DFT results

Crystal & Space group & System & Functional & Remark & Result \\
\hline
magnesium metasilicate perovskite & - & $\mathrm{Ta_{Mg}}$, 1 in every 8 substituted & DFT (LDA) & doubtful: it includes the strain energy of another functional's geometry & energy of substitution 8.19 eV \\
ZnSnAsSb & Cc & (010) surface, 8.6 Å film & r2SCAN+SOC & doubtful: it includes the strain energy of another functional's geometry & surface energy γ 0.56 J/m^2 \\
(110) SrCaMgAsSb surface & Cmc2$_1$ & film thickness 8.7 Å & DFT-PBEsol & - & electron affinity (EA) 2.34 eV \\
LaTeO4F & C2/m & neutral O vacancy (site 1 of 3), 28-atom cell, from the pure elements & AM05 & doubtful: it includes the strain energy of another functional's geometry & ΔE$_f$ 0.29 eV \\
Fr2GeP2 & Ibam & neutral P vacancy, 30-atom cell & DFT-HSE06 & - & calculated largest spacing between adjacent energy levels near the Fermi level 0.857 eV; calculated energy gap between occupied and unoccupied states 0.857 eV; M$_{tot}$ per cell 1 μ_B; maximum spin magnetic moment on a single atom 0.170 μ_B \\
Mn$_6$FeGaN$_2$ & Fm-3m & neutral $\mathrm{Va_{Ga}}$, 40 atoms/cell & DFT-PBEsol & doubtful & density of states N(E) averaged over approximately E$_F$ ± 0.4 eV 0.998 states/eV per atom; spin polarisation near the Fermi level -6.92 %; M$_{tot}$ per cell 4.023 μ_B; maximum spin magnetic moment on a single atom 2.642 μ_B \\
anti-CdI2-type Ti2O & P-3m1 & Pb substituting for Ti, 1 in 18 & TM & doubtful: it includes the strain energy of another functional's geometry & energy of substitution 3.32 eV \\
La$_6$Sn$_2$NO & Fm-3m & $\mathrm{F_{O}}$, 1 in every 4 substituted & SevenNet-l3i5 (machine-learned potential) & - & energy of substitution 0.29 eV \\